First-principles data

## Sn(C3H2O4)(OH)4²⁻ (aq), octahedral, singlet, ligand bound by 2 carboxyl O; ligand, in any protonation state: malonate
B3LYP-D4/C-PCM with no outer waters results
shortest Sn–O bond distance to the ligand's carboxyl O: 2.155 Å
longest bond distance between Sn and a carboxyl O of the ligand: 2.167 Å
d(Sn–OH): 2.059 Å